Calculated properties

SCAN gives the (110) facet of germanium ditelluride (GeTe2) [I-42d, tetragonal] (12.4 Å slab) a CBM depth below vacuum of 4.88 eV.

DFT (LDA) gives the (001) facet of Rb2CuCl2Br2 [Cmce, orthorhombic] (10.7 Å slab) a CBM depth below vacuum of 5.74 eV.

DFT-r2SCAN predicts that the (10-10) facet of ordered Cd0.5Hg0.5S [R-3m, rhombohedral] (7.1 Å slab) has a CBM depth below vacuum of 4.61 eV.

DFT-r2SCAN predicts that the (111) facet of Ca2RuH6 [Fm-3m, cubic] (4.1 Å slab) has a CBM depth below vacuum of 0.90 eV.

MS-B86bl gives an ultrathin sheet of Pd2S3 [Pmmn, orthorhombic] (2 ML) a CBM depth below vacuum of 4.33 eV.

DFT-r2SCAN gives the (100) surface of SrTe3 [P-421m] (15.5 Å film) a CBM depth below vacuum of 4.28 eV.

EV93 predicts that an ultrathin sheet of AsSeCl [C2/m, monoclinic] (2 ML) has a CBM depth below vacuum of 4.27 eV.

DFT-PBEsol predicts that a (100)-oriented film of ordered Hf0.5Zr0.5SnS4 (~12 Å thick, outermost S replaced by Se) has a CBM depth below vacuum of 5.47 eV.